Computed values

## W2MoCrN4 (P-6m2), (11-20) surface, 7.0 Å film
HSEsol results
remark: doubtful: it includes the strain energy of another functional's geometry
γ_surf: 2.63 J m-2

## cadmium silicon phosphide chalcopyrite, (110) surface, 10.0 Å thick film
r2SCAN results
γ_surf: 0.81 J m-2

## BaYCuSe3 (No. 11), (010) surface, 4.1 Å thick film
PET-OMat-S (machine-learned potential) results
γ_surf: 0.43 J m-2

## CuAl11 (No. 12), (100) surface, 7.2 Å thick film
PBEsol results
γ_surf: 0.84 J m-2

## Fe5Al4Si (No. 123), (110) surface, 6.0 Å thick film
vdW-DF2 results
remark: doubtful: it includes the strain energy of another functional's geometry
γ_surf: 1.65 J m-2

## Hf2RuZn (P4/mmm), (110) surface, 11.4 Å film
PBEsol results
γ_surf: 1.96 J m-2

## Au8InSn2 (No. 12), (100) surface, 22.1 Å thick film
LDA results
remark: doubtful: it includes the strain energy of another functional's geometry
γ_surf: 0.98 J m-2

## CaPt2GaSi (No. 129), (100) surface, 4.1 Å thick film
r2SCAN results
γ_surf: 1.11 J m-2